With r2SCAN, we obtain for AuPtTi2 (No. 139) a magnetic moment of 0.00 μ_B/atom. With r²SCAN+rVV10, we obtain for HgPbTl2F6 (No. 146) a magnetic moment of 0.00 μ_B/atom. With PBE, we obtain for Ga2LaGe2 (No. 194) a magnetic moment of 0.00 μ_B/atom. Calculations on Ir7Os4Ta5 (No. 111) with PBE yield a magnetic moment of 0.00 μ_B/atom. With PBE, we obtain for AlBa2SbO6 (No. 225) a magnetic moment of 0.00 μ_B/atom. With r2SCAN, we obtain for MgSr3LiAs3 (No. 6) a magnetic moment of 0.00 μ_B/atom. With PBE, we obtain for ThRhAs (Pnma) a magnetic moment of 0.00 μ_B/atom. With r²SCAN+rVV10, we obtain for ScLiS2 (No. 166) a magnetic moment of 0.00 μ_B/atom. Calculations on NbTaAg2S4 (No. 160) with r2SCAN yield a magnetic moment of 0.00 μ_B/atom. Calculations on YLiO2 (No. 166) with HSE06 yield a magnetic moment of 0.00 μ_B/atom. Calculations on Ba4AsF11 (No. 79) with HSE06 yield a magnetic moment of 0.00 μ_B/atom. With r²SCAN+U, we obtain for Mn2Ag3F7 (No. 139) a magnetic moment of 0.00 μ_B/atom. With HSE06, we obtain for WRbF7 (No. 160) a magnetic moment of 0.00 μ_B/atom. Calculations on NiMnSi (No. 194) with r²SCAN+rVV10 yield a magnetic moment of 0.00 μ_B/atom. Experimentally, NiMnSi (Pnma) has a saturation moment per atom of 0.773 μB (300 K, at 20 kOe). With r2SCAN, we obtain for NaCd4Sb3 (R-3m) a magnetic moment of 0.00 μ_B/atom. With r2SCAN, we obtain for Cd4LiAs3 (No. 44) a magnetic moment of 0.00 μ_B/atom. With r2SCAN, we obtain for Tl2BeF4 (P-3m1) a magnetic moment of 0.00 μ_B/atom. With r²SCAN+rVV10, we obtain for AgYTe2 (No. 164) a magnetic moment of 0.00 μ_B/atom. With r2SCAN, we obtain for ordered K1.6Na0.4S (No. 87) a magnetic moment of 0.00 μ_B/atom. Calculations on Be3Co2Hf (No. 191) with PBE yield a magnetic moment of 0.00 μ_B/atom. With r²SCAN+U, we obtain for LiNiMnO4 (P-1) a magnetic moment of 0.00 μ_B/atom. Calculations on TiAs2O7 (No. 15) with r2SCAN yield a magnetic moment of 0.00 μ_B/atom. Calculations on HfTi2Ni9 (Cmcm) with r2SCAN yield a magnetic moment of 0.00 μ_B/atom. With HSE06+D3, we obtain for CaThN2 (R-3m) a magnetic moment of 0.00 μ_B/atom. Calculations on SrSiF6 (No. 166) with r²SCAN0 yield a magnetic moment of 0.00 μ_B/atom. With r2SCAN, we obtain for MgSc2Ge2 (No. 127) a magnetic moment of 0.00 μ_B/atom. With HSEsol, we obtain for BiAgCs2Br6 (No. 166) a magnetic moment of 0.00 μ_B/atom. With HSEsol, we obtain for Cs3Sb7 (No. 160) a magnetic moment of 0.00 μ_B/atom. With HSE06+D3, we obtain for Hg3Te2I2 (I213) a magnetic moment of 0.00 μ_B/atom. With r²SCAN+rVV10, we obtain for BAsO3 (No. 161) a magnetic moment of 0.00 μ_B/atom. With PBE, we obtain for Li3Zn2Sn4 (P63/mmc) a magnetic moment of 0.00 μ_B/atom. With r2SCAN, we obtain for Cr2TiO6 (P42/mnm) a magnetic moment of 0.44 μ_B/atom.